First-principles data

crystal & space group & system & theory & remark & migration energy Em within the (001) plane excluding ZPE [eV] & migration energy Em within the (001) plane including r2SCAN ZPE [eV] \\
\hline
TiTaN2 & I41/amd, tetragonal & fluorine hopping between interstitial positions & RPBE on rescaled r²SCAN geometries & not checked against measurements; the real crystal is probably full of vacancies, unlike this ideal one & 0.90 & 0.89 \\